First-principles data

[r2SCAN meta-GGA] Y₃Sc₂Ga₃N₈ (space group No. 8) (remark: doubtful): hole mass (harmonic mean over directions) = 2.447 m_e
[rSCAN] γ-triphosphorus pentanitride, -3.6% (001) biaxial strain, out-of-plane dimension fixed: hole mass (harmonic mean over directions) = 0.986 m_e, energy relative to the unstrained cell = 51.37 meV/atom, mean in-plane stress, positive in tension = -25.90 GPa